Computed values

monoclinic NbMoHfTiO8 in P2, #3
functional: LAK
remark: doubtful: it includes the strain energy of another functional's geometry
ΔH_mix relative to NbMoTi2O8 (C222) and NbMoHf2O8 (C222): 0.997 meV atom⁻¹